DFT results

1. TiC electrode on a bilayer dielectric of 2.2-nm-thick HfO2 and 0.5-nm-thick SiO2 with 1 carbon and 2 nitrogen atoms in the oxygen plane and 1 of the second-plane sites unoccupied: PBE gate-source threshold voltage -0.245 V, log10(JG) -2.09 A/cm², channel charge density 17.1 10¹²/cm², effective work function 3.96 eV, work of separation per unit area 7.34 J/m²